DFT results

crystal	space group	functional	lattice parameter a [Å]	lattice constant b [Å]	unit-cell edge length c [Å]	crystallographic density Dx [g cm⁻³]	mean nearest-neighbor separation [Å]	angle β between the conventional lattice vectors a and c [deg]
ordered In0.4Ga0.6As0.8Sb0.2	Cm	r2SCAN meta-GGA	13.90	4.198	10.28	5.466	2.507	119.3